First-principles data

CrIrPt [I4mm] was studied in r2SCAN + spin-orbit coupling, where its MAE density equals 3.12 MJ/m³ and its E_MCA equals 0.82 meV per magnetic atom.
Nb at the Zr position (Nb(Zr)) in Bi2ZnZrO6 [R3, #146] (Δμ at the growth limit of lowest defect ΔH_f) was studied in r2SCAN with HSE06 band edges, where its ΔH_f (E_F = E_VBM + E_g/2) equals -0.46 eV.
Within r2SCAN+U+rVV10, CsHgCo2Br8 [R-3, #148] is found to have an EFG tensor eigenvalue V_zz for Hg of -1.88 ×10²¹ V/m² and a mercury electric field gradient (EFG) asymmetry parameter of 0.12.
Holes in Cu2CdSnSe2S2 [Fmm2] was studied in HSE06 + spin-orbit coupling, where its S at carrier concentration 1e+18 cm⁻³ and T = 900 K equals 506 μV K⁻¹, its S at carrier concentration 1e+19 cm⁻³ and T = 900 K equals 514 μV K⁻¹, its S at carrier concentration 1e+20 cm⁻³ and T = 900 K equals 324 μV K⁻¹ and its S at carrier concentration 1e+21 cm⁻³ and T = 900 K equals 154 μV K⁻¹.
Iridium-193 Mössbauer spectra of Fe14RuIr [Cmmm, #65] was studied in r²SCAN, where its nuclear quadrupole splitting of Ir equals -0.39 mm/s, its EFG tensor eigenvalue V_zz for Ir equals -2.29 ×10²¹ V/m² and its iridium electric field gradient (EFG) asymmetry parameter equals 0.77.
Ni/Si site exchange in YNi2Si [Pnma, #62] (charge: 0) was studied in r²SCAN, where its close anti-site pair energy equals 1.47 eV.
Interstitial Ag in Ag3NSeO3 [R3c] (in equilibrium with the phases into which the crystal would decompose) was studied in r2SCAN with HSE06 band edges, where its defect formation energy at the valence band maximum (q = +1) equals 0.07 eV.
Within r2SCAN + spin-orbit coupling, GeSi2S6 [C2/c, #15] is found to have an intrinsic S at 900 K of -387 μV K⁻¹.
Within r2SCAN + spin-orbit coupling, HfMn4Ga [F-43m, #216] is found to have an orbital magnetic moment of manganese with spins along c of 0.007 μB and a m_orb(Mn) for M ∥ a of 0.005 μB.
FrAcMnSe3 [Cmcm, #63] was studied in r2SCAN + spin-orbit coupling, where its m_L(Mn) with the spin axis along [0.05 1 0] equals 0.020 μB and its m_orb(Mn) for M ∥ [1 0 0] equals 0.017 μB.
Within r2SCAN with HSE06 band edges, Fe on Sb's site in Sb2O3 [Pccn] (remark: further charges may be stable) is found to have a classical CC-diagram barrier to nonradiative electron trapping by a defect of charge 0 of 0.01 eV.
Within r²SCAN, Ti4AuZn3 [Pmma, #51] is found to have an EFG tensor eigenvalue V_zz for Au of -16.3 ×10²¹ V/m², a gold electric field gradient (EFG) asymmetry parameter of 0.40, an unsigned quadrupole coupling constant (QCC) of Au of 216 MHz and a highest Au NQR frequency of 111 MHz.